Calculated properties

Crystal  System  Functional  Remark  Excess energy per surface area (mean of both faces, relative to the crystal and free H2O at 0 K) [J/m²]  Energy relative to the bulk monoclinic (P21/c) phase and free H2O at 0 K [meV per cation]
a free-standing (111) film of 5 cation layers cut from cubic (Fm-3m) HfO2  with 4 H2O taken up on each face per 44 Å² cell  r2SCAN+rVV10  not checked against measurements; the film left that phase as it relaxed, and what it became depends on the search  -0.565  48.0